1. zinc-blende InP in F$\bar{4}$3m, #216: WC hole mass (harmonic mean over directions) 0.095 m_e [expt.: hole mass = 0.6 m_e (zincblende)]
2. GeO$_4$Si in P2$_1$, #4, (001)-plane biaxial strain: -1.5%: PW91 (remark: doubtful) hole mass (harmonic mean over directions) 3.443 m_e